Zn-Ti co-doped wurtzite AlN with 16.7% Zn and 16.7% Ti on the cation sites, (0001) film, +2% biaxial strain, one Al₃₂Zn₈Ti₈N₄₈ SQS
functional: HSE06 on r²SCAN+rVV10 geometries
remark: this method missed its lab check
computed band gap (counting any defect levels): 2.55 eV

wurtzite Al₀.₈₃Sc₀.₁₇N containing 8.33 at.% yttrium relative to total cations, 0 GPa, one Al₃₆Sc₈Y₄N₄₈ quasirandom supercell, lowest of the unconstrained ferroelectric switching paths found, 48 formula units
functional: HSE06 on r²SCAN+rVV10 geometries
computed band gap (at the transition state): 4.09 eV

orthorhombic antipolar ZrO₂ (space group No. 61, Pbca) containing germanium on 6.25% of its cation sites, in-plane lattice fixed to the polar phase's (001) plane at +2% biaxial strain, most stable orientation of this phase, one Zr₃₀Ge₂O₆₄ special quasirandom structure
functional: GGA-PBEsol
remark: not checked against measurements
computed band gap (counting any defect levels): 3.01 eV

bulk tetragonal (P42/nmc) ZrO2, clamped to the polar phase's lattice in its (100) plane, pseudocubic indices, fourfold axis in the plane along the polar phase's long axis
functional: HSE06 on r²SCAN+rVV10 geometries
remark: not checked against measurements
computed band gap: 5.77 eV